| crystal | symmetry | case | functional | smallest eigenvalue of the on-site force-constant matrix of Ta [eV/Å²] | middle eigenvalue of the on-site force-constant matrix of Ta [eV/Å²] | largest eigenvalue of the on-site force-constant matrix of Ta [eV/Å²] |
|---|---|---|---|---|---|---|
| wurtzite AlN | P63mc | Ta on Al's site, charge +2 | r2SCAN meta-GGA | 35.5 | 44.4 | 44.4 |